Crystal, Space group, System, Functional, Remark, Result
MnCu4ZnGaSn, P4/mmm, -, MACE-MPA-0 (machine-learned potential), without LO-TO splitting, highest Γ-point phonon frequency 214 1/cm
ordered LiSr₀.₅Ca₀.₅MgSiN₃, "C2, no. 5", -, DD-r²SCANH, -, theoretical bandgap energy 5.01 eV
WN, P63mc, started as P63mc, LAK, -, DOS within ~0.4 eV of EF 0.367 states/eV per atom
Ag1 Cu4 Dy1, "F4̄3m, no. 216", +2% biaxial (111) strain at constant perpendicular cell length, PET-OMat-S (machine-learned potential), -, E(ε) − E(0) 7.841 meV per atom; average of the two in-plane principal stresses (tension taken as positive) 3.965 GPa
Ga1 N1 O1 Zn1, "Pca2₁, no. 29", -3% [100] uniaxial strain, PBEsol, -, hole effective mass (harmonic mean over directions) 0.424 m_0; E(ε) − E(0) 6.641 meV per atom; stress along the uniaxial loading direction (positive for tension) -5.876 GPa
Al1 Co1 Rh1, "P3m1, no. 156", -, PBEsol, -, cell volume per atom 13.0 Å³/atom
Ba2Ir2Al7Cd, P2/m, -, PBEsol, -, DOS within ~0.4 eV of EF 0.445 states/eV per atom
Co1 Cu3 Ni3, "Imm2, no. 44", -, PET-OMat-S (machine-learned potential), -, cell volume per atom 11.2 Å³/atom
Si4 Zr5, "R3̄m, no. 166", -, r²SCAN, -, DOS within ~0.2 eV of EF 0.328 states/eV per atom
Sn1 Sr3 Te4, "Pmm2, no. 25", +2% [001] uniaxial strain, PBEsol, -, theoretical lowest direct bandgap 0.901 eV
B2 Fe5 Ti1, "Immm, no. 71", -, RPA@PBEsol, doubtful: it includes the strain energy of another functional's geometry, enthalpy of formation -0.22 eV per atom
CdZnGeSe4, I-4, -3% biaxial strain in the (001) plane, PBEsol, -, electron band mass 0.11 m_0